1. Y<sub>3</sub>BiO<sub>4</sub>Se<sub>2</sub> (Amm2): hybrid DFT (HSE06) highest zone-centre vibration of the computed cell 602.7 cm⁻¹, energy of mixing from Bi2O2Se and Y2O2Se in the I4/mmm structure 1.631 meV/atom
2. Co2CuIn (P4/mmm): PET-OMat-S (machine-learned potential) (remark: doubtful: it relaxed to a cell whose proportions differ from the given one's by over 8%) highest zone-centre vibration of the computed cell 255.7 cm⁻¹
3. MnZn<sub>3</sub>Te<sub>4</sub> (P-42m), ε<sub>biax</sub> = +0.8% in the (110) plane: DFT (PBEsol) highest zone-centre vibration of the computed cell 209.3 cm⁻¹, largest spin moment on one atom 4.215 μB, energy relative to the unstrained cell 0.942 meV/atom, mean in-plane stress, positive in tension 0.665 GPa
4. cubic Na<sub>3</sub>Sb: DFT (PBEsol) highest zone-centre vibration of the computed cell 188.9 cm⁻¹
5. LiBaP (P-6m2): DFT (r2SCAN) highest zone-centre vibration of the computed cell 371.0 cm⁻¹
6. Na<sub>3</sub>LiBe<sub>2</sub>S<sub>4</sub> (Cm): DFT (r2SCAN) highest zone-centre vibration of the computed cell 582.0 cm⁻¹, energy of mixing from Na2BeS2 and Li2BeS2 in the Ibam structure 13.97 meV/atom
7. Ga5P4Sb (Cm): DFT (r2SCAN) highest zone-centre vibration of the computed cell 377.8 cm⁻¹
8. CsRb<sub>3</sub>Ca<sub>4</sub>As<sub>2</sub>Sb<sub>2</sub> (I4mm): DFT (r2SCAN) highest zone-centre vibration of the computed cell 239.3 cm⁻¹, energy of mixing from Cs2Ca2AsSb and Rb2Ca2AsSb in the P4mm structure 1.942 meV/atom
9. SbN2S2 (C2/m): rVV10 (remark: doubtful: the cell may not be fully relaxed) highest zone-centre vibration of the computed cell 2303 cm⁻¹
10. CsKNb<sub>2</sub>O<sub>6</sub> (R3m): r²SCAN+D3(BJ)-ATM highest zone-centre vibration of the computed cell 860.5 cm⁻¹
11. Ca<sub>2</sub>AlGaO<sub>5</sub> (Cm): DFT (r2SCAN) highest zone-centre vibration of the computed cell 804.0 cm⁻¹, energy of mixing from Ca2Al2O5 and Ca2Ga2O5 in the Fmmm structure 0.954 meV/atom
12. Na<sub>2</sub>In<sub>2</sub>Se<sub>3</sub>Te (C2): DFT (PBEsol) highest zone-centre vibration of the computed cell 210.9 cm⁻¹
13. KCaI<sub>3</sub> (Cmcm): hybrid DFT (HSE06) highest zone-centre vibration of the computed cell 186.5 cm⁻¹
14. InGaN<sub>2</sub> (P-4m2): DFT (r2SCAN) highest zone-centre vibration of the computed cell 627.7 cm⁻¹, energy of mixing from GaN and InN in the F-43m structure 51.47 meV/atom
15. Rb<sub>2</sub>TeSOF<sub>4</sub> (Cm): SevenNet-0 (machine-learned potential) highest zone-centre vibration of the computed cell 805.5 cm⁻¹
16. BaSrLa<sub>2</sub>F<sub>10</sub> (C2): hybrid DFT (HSE06) highest zone-centre vibration of the computed cell 422.0 cm⁻¹
17. KNaZrCl<sub>6</sub> (I-4): DFT (PBEsol) highest zone-centre vibration of the computed cell 322.7 cm⁻¹
18. Rb2SeCl4I2 (I4/mmm): DFT (PBEsol) highest zone-centre vibration of the computed cell 262.1 cm⁻¹
19. MoW3Se12 (R-3): DFT (r2SCAN) highest zone-centre vibration of the computed cell 271.0 cm⁻¹, energy of mixing from WSe3 and MoSe3 in the Im-3 structure 0.721 meV/atom
20. Al4N2PAs (I-42m): SevenNet-l3i5 (machine-learned potential) highest zone-centre vibration of the computed cell 496.0 cm⁻¹
21. Cu<sub>2</sub>InAlSe<sub>2</sub>S<sub>2</sub> (P1): hybrid DFT (HSE06) highest zone-centre vibration of the computed cell 422.8 cm⁻¹, energy of mixing from Cu2InAlS4 and Cu2InAlSe4 in the I-4 structure 4.210 meV/atom
22. SnGe3O8 (R-3): hybrid DFT (HSE06) highest zone-centre vibration of the computed cell 761.9 cm⁻¹
23. Ba<sub>2</sub>ZrSnO<sub>6</sub> (Fm-3m): DFT (r2SCAN) highest zone-centre vibration of the computed cell 776.1 cm⁻¹
24. NiPdCu<sub>8</sub>In<sub>2</sub> (Immm): PET-OMat-S (machine-learned potential) highest zone-centre vibration of the computed cell 234.5 cm⁻¹
25. SnSi<sub>2</sub>O<sub>6</sub> (C2): r²SCAN+D3(BJ)-ATM highest zone-centre vibration of the computed cell 1077 cm⁻¹, energy of mixing from SiO2 and SnO2 in the P3221 structure 6.966 meV/atom
26. HgMg<sub>2</sub>S<sub>2</sub>Se (R3m): DFT (PBEsol) highest zone-centre vibration of the computed cell 333.4 cm⁻¹
27. Mn<sub>2</sub>Fe<sub>4</sub>Al<sub>3</sub>In<sub>3</sub> (I4/mmm): MACE-MPA-0 (machine-learned potential) highest zone-centre vibration of the computed cell 274.9 cm⁻¹
28. K2TlInCl8 (I-4): DFT (r2SCAN) highest zone-centre vibration of the computed cell 314.4 cm⁻¹, energy of mixing from KTlCl4 and KInCl4 in the I41/a structure 0.285 meV/atom
29. AuPSe<sub>2</sub> (Pm): r²SCAN+D3(BJ) highest zone-centre vibration of the computed cell 464.3 cm⁻¹
30. NaTlSe<sub>2</sub>S (Cm): DFT (PBEsol) highest zone-centre vibration of the computed cell 319.9 cm⁻¹, energy of mixing from NaTlS3 and NaTlSe3 in the Cm structure 32.75 meV/atom
31. Cs<sub>2</sub>CoCl<sub>4</sub>F<sub>2</sub> (I4/mmm): DFT (PBEsol) (remark: doubtful) highest zone-centre vibration of the computed cell 594.8 cm⁻¹
32. SiO<sub>2</sub> (I-4): DFT (PBEsol) highest zone-centre vibration of the computed cell 1160 cm⁻¹